First-principles data

amorphous form of InGaZnO4, In atom (bonded to 5 O; to 6 O without the defect; 2.33 Å from the defect) at an O vacancy (charge +2; the missing O was bonded to 2 In and 1 Zn; nearest metals Zn at 2.0 Å, In at 2.1 Å, In at 2.3 Å, Zn at 2.7 Å and Zn at 3.1 Å) by HSE06 on r2SCAN geometries (remark: such values missed their lab check, which had only other elements; a learned potential made the glass) -> C_Q(¹¹⁵In) -275 MHz